Computed values

When Ni$_{14}$TaV (P4/mmm, no. 123) is calculated with DFT-r2SCAN, the volume is 11 Å3/atom.
When ClOPa (C2/m, no. 12) is calculated with r²SCAN+rVV10, the CB effective mass m$_n$* within the layers is 2.2 m_e, the electron DOS mass m$_{de}$ is 6.4 m_e, the effective conduction band density of states (300 K) is 4e+20 cm⁻³, the splitting between the lowest CB and the next like-spin CB is 0.06 eV, the hole mass is 17 m_e and the effective hole mass in the layer plane is 11 m_e.
We ran DFT-r2SCAN on Au$_4$SbSn$_3$ (I4/mmm, no. 139) and found that its volume is 23 Å3/atom.
We ran DFT-r2SCAN on MgPd$_{12}$Zr$_3$ (P4/mmm, no. 123) and found that its L* value is 84, its a* (CIELAB colour) is -3, its CIE b* is 0.00 and its CIELAB chroma C* is 3.
When B$_2$Li$_2$Se$_5$ (C2/c, no. 15) is calculated with r²SCAN shifted to the HSE06 gap, the n$_∞$ is 2.54, the ion-clamped dielectric constant is 6.46, the refractive index at 589 nm is 2.73, the optical birefringence (λ → ∞) is 0.280, the birefringence at a wavelength of 589 nm is 0.408 and the direct absorption edge (α = 1 μm⁻¹) is 2.81 eV.
We ran DFT-HSE06 on C16H24CdN8O8 (P-1) and found that its theoretical band-gap energy is 4.0 eV.
We ran DFT-r2SCAN on Al$_8$Ru (I4/mmm, no. 139) (remark: elastically unstable) and found that its D$_{calc}$ is 3.84 g/cm3.
When Ba3CaCuSi6O17 (Ama2) is calculated with r²SCAN+U, the local magnetic moment on Cu is 0.72 μ_B.